Computed values

We ran OFR2 on a neutral Sc-on-Zr antisite in ScZr2InN (P4/mmm) (30-atom cell) and found that its N(E) within ~0.4 eV of E_F is 0.633 states/eV per atom. We ran PBEsol on the (10-10) surface of Y2ScGa6 (P6/mmm) (6.3 Å film) and found that its γ_surf is 1.31 J/m2. When a Pb atom occupying a Sc lattice site (Pb_Sc) in GeO6ScTa (No. 102) (substitution level 1/4) is calculated with r2SCAN, the unit-cell parameter a is 4.680 Å, the c lattice constant is 9.242 Å, the ⟨d_NN⟩ (dopant site, 6-fold coordination) is 2.257 Å and the per-atom volume change ΔV/V_0 is 2.530 %. We ran PET-MAD-S 1.6 (machine-learned potential) on CsH4KPd (1 0 0) (No. 119) (slab thickness = 9.1 Å) and found that its γ_surf is 0.19 J/m2. We ran r2SCAN on a Cu atom occupying a Sn lattice site (Cu_Sn) in ilmenite-type O3SnZn (substitution level 1/8) and found that its total spin magnetic moment of the cell is 1 μ_B and its maximum spin magnetic moment on a single atom is 0.605 μ_B. When a Hg atom occupying an In lattice site (Hg_In) in fluorite-type AuIn2 (substitution level 1/16) is calculated with HSE12, the N(E) within ~0.4 eV of E_F is 0.268 states/eV per atom. We ran MS0 on the (110) surface of W4B3 (C2/m) (11.8 Å film) and found that its N(E) within ~0.2 eV of E_F is 0.459 states/eV per atom. We ran LDA on GeNi2Y (10-10) (No. 194) (slab thickness = 10.5 Å) and found that its N(E) within ~0.2 eV of E_F is 0.711 states/eV per atom. We ran HSE06 on a neutral Mo monovacancy (V_Mo) (site 3 of 3) in Mo3Rh5 (No. 38) (periodic cell with 32 atoms) and found that its N(E) within ~0.4 eV of E_F is 0.596 states/eV per atom. When Sc2CoSiGe (C2/m) is calculated with PET-OMat-S (machine-learned potential), the average volume per atom is 16.6 Å³/atom. When Sr2HfIrO6 (C2/m) is calculated with PBEsol, the N(E) within ~0.4 eV of E_F is 0.422 states/eV per atom, the near-E_F spin polarization is -22.46 % and the maximum spin magnetic moment on a single atom is 0.403 μ_B. When a neutral Li monovacancy (V_Li) in LiO4RbW (No. 82) (28-atom cell, μ_i = μ_i(pure element)) is calculated with rVV10 (remark: doubtful: it includes the strain energy of another functional's geometry), the ΔE_f is 5.72 eV. We ran r²SCAN+D3(BJ)-ATM on a neutral Al vacancy in Sc3AlN2 (P63/mmc) (48-atom cell, from the pure elements) and found that its ΔE_f is 2.29 eV. When La8As5S3 (R-3m) is calculated with OFR2, the N(E) within ~0.4 eV of E_F is 0.354 states/eV per atom. We ran HSE06 on the (100) surface of BaCoTe2O8 (C2/m) (12.7 Å film) and found that its ionization energy is 6.62 eV. We ran TASK on Br4MgPb (No. 10) (remark: doubtful) and found that its electron band mass is 1.59 m0. When CoRh2Ru (No. 166) is calculated with PBEsol+DMFT, the maximum PM-phase persistent d-shell moment is 0.863 μ_B, the maximum short-time (τ = 0) d-shell moment is 1.703 μ_B and the m*/m_band is 1.760. We ran HSE06 on paraelectric PS3Sn and found that its computed max. energy gap near E_F is 2.443 eV and its computed energy gap between occupied and unoccupied states is 2.443 eV. We ran r2SCAN on ordered Hf1.5Zr0.5O (No. 74) and found that its crystallographic density D_x is 11.71 g/cm³, its average nearest-neighbor distance ⟨d_NN⟩ is 2.178 Å, its unit-cell parameter a is 6.529 Å, its lattice parameter b is 7.531 Å, its c lattice constant is 7.600 Å and its average distance from Zr to its 3 nearest neighbors is 2.268 Å. We ran r2SCAN on the (001) surface of NiBi2O6 (P42/mnm) (19.5 Å film) and found that its N(E) within ~0.2 eV of E_F is 0.172 states/eV per atom and its near-E_F spin polarization is -72.74 %. We ran PBEsol on a neutral Pt monovacancy (V_Pt) (next to 3 Co, 1 Ni and 8 Pt) in Co2NiPt6 (No. 69) (27-atom cell, μ_i = μ_i(pure element)) and found that its ΔE_f is 1.81 eV. When HNZr (1 1 0) (No. 216) (slab thickness = 8.8 Å) is calculated with r2SCAN, the ionization energy is 4.57 eV. When C4HfNZr7 (No. 160) is calculated with BEEF-vdW (remark: doubtful: it includes the strain energy of another functional's geometry), the energy relative to the composition-weighted average of Hf8C4N and Zr8C4N in their R-3m forms is 0.232 meV per atom. We ran r2SCAN on GaOZr3 (No. 63) and found that its N(E) within ~0.4 eV of E_F is 0.520 states/eV per atom.